First-principles data

* KIr2Sb2 (I4/mmm): DFT (r2SCAN) shear modulus G 27 GPa, Young's modulus 68 GPa
* Al4AsP3 (Pm): r²SCAN with spin-orbit coupling CBM spin splitting (r2SCAN) 0.000 meV, Rashba parameter at the conduction band minimum (r2SCAN) 0.03 eV Å, r2SCAN VBM valley splitting 0.000 meV